First-principles data

formula & space group & case & theory & result & measured \\
\hline
wurtzite cadmium telluride & P6$_3$mc & - & PBE+D3(BJ) & Hill-averaged shear modulus G$_H$ 12.53 GPa; E$_{VRH}$ 34.06 GPa; stiffness matrix element C11 57.75 GPa; stiffness matrix element C12 34.23 GPa; stiffness matrix element C13 27.58 GPa & CdTe (F-43m): shear modulus 14.2 GPa, Young's modulus 36.5 GPa (polycrystal, 298 K, hot-pressed Irtran) \\
Al$_2$NP & P3m1 & - & MACE-MPA-0+D3(BJ) (machine-learned potential) & atomic volume 14.8 Å³/atom & - \\
GeBiSbTe4 & - & sheet, +1% biaxial strain in its plane & WC & directional harmonic mean hole mass ⟨1/m$_h$*⟩⁻¹ 0.398 m₀ & - \\
Cd$_2$Ge$_2$N$_3$Cl$_3$ & R3 & - & hybrid DFT (HSE06) & theoretical energy gap 2.24 eV & - \\
CrF2 & P21/c & +2.25% uniaxial strain along [100] & DFT (PBEsol) & magnetic moment per atom 1.33 μ_B/atom & - \\
Ni$_3$Pd$_3$GeSi$_2$ & Pm & -1.5% uniaxial strain along [100] & DFT (PBEsol) & atomic volume 12.7 Å³/atom & - \\
NiRu & P4/mmm & - & DFT (r2SCAN) & atomic volume 12.1 Å³/atom & - \\
Ca$_3$AsI$_3$ & Pm$\bar{3}$m & - & DFT (r2SCAN) & directional harmonic mean hole mass ⟨1/m$_h$*⟩⁻¹ 0.393 m₀; Hill-averaged shear modulus G$_H$ 21.29 GPa; E$_{VRH}$ 52.55 GPa; stiffness matrix element C11 76.53 GPa; stiffness matrix element C12 11.09 GPa & - \\